Computed values

With r2SCAN+D3(BJ), we obtain for the (001) surface of V4AgS8 (space group I-4m2) (14.4 Å film) a density of states within about 0.2 eV of the Fermi level of 0.340 states/eV per atom, a spin polarisation near the Fermi level of 70.16 % and a largest spin moment on one atom of 1.570 μB.
Calculations on the (11-20) face of hafnium sulfide (Hf2S3) (space group #148) (film 9.1 angstroms in thickness) with GGA-PBEsol yield a density of states within about 0.2 eV of the Fermi level of 0.331 states/eV per atom.
With r²SCAN, we obtain for the intermetallic ScAu5(10-10) surface (space group #189) (film 13.0 angstroms in thickness) a density of states within about 0.2 eV of the Fermi level of 0.434 states/eV per atom.
With v2-sregTM, we obtain for Ti2Nb2C3 (space group C2/m) a density of states within about 0.2 eV of the Fermi level of 0.382 states/eV per atom.
Calculations on the intermetallic MoPtNi2(100) surface (space group #139) (film 5.6 angstroms in thickness) with GGA-PBEsol yield a density of states within about 0.2 eV of the Fermi level of 1.166 states/eV per atom.
With r²SCAN, we obtain for the (110) surface of Zr3TaSi2 (space group Fmm2) (6.8 Å film) a density of states within about 0.2 eV of the Fermi level of 0.836 states/eV per atom.
With HSE12, we obtain for the (11-20) surface of Mg4IrPdIn2 (space group P-6m2) (11.5 Å film) a density of states within about 0.2 eV of the Fermi level of 0.449 states/eV per atom.
With r²SCAN, we obtain for the intermetallic Mg2Pd4Sn3(110) surface (space group #12) (film 7.8 angstroms in thickness) a density of states within about 0.2 eV of the Fermi level of 0.392 states/eV per atom.
With optB88-vdW, we obtain for the (10-11) surface of Ba2Ca7 (space group P-31m) (10.1 Å film) a density of states within about 0.2 eV of the Fermi level of 1.213 states/eV per atom.
Calculations on intermetallic YScPd (space group #189) with r2SCAN-L yield a density of states within about 0.2 eV of the Fermi level of 1.237 states/eV per atom.
Calculations on Mg2Pd3Sb (space group P-3m1) with r²SCAN yield a density of states within about 0.2 eV of the Fermi level of 0.337 states/eV per atom.
With SG4, we obtain for the intermetallic Ca5Zn4Ga(101) surface (space group #123) (film 14.2 angstroms in thickness) a density of states within about 0.2 eV of the Fermi level of 0.688 states/eV per atom.
With MS0, we obtain for the (001) face of titanium tungsten oxide (TiWO3) (space group #12) (film 13.3 angstroms in thickness) a density of states within about 0.2 eV of the Fermi level of 0.571 states/eV per atom.
With rVV10, we obtain for intermetallic CaMg6Y2 (space group #191) a density of states within about 0.2 eV of the Fermi level of 0.947 states/eV per atom.
Calculations on the (110) surface of Ba3Pd2Ge4 (space group C2/m) (15.9 Å film) with HSE12s yield a density of states within about 0.2 eV of the Fermi level of 0.466 states/eV per atom.
With WC, we obtain for the intermetallic SrCa2Au3(101) surface (space group #123) (film 6.9 angstroms in thickness) a density of states within about 0.2 eV of the Fermi level of 0.482 states/eV per atom.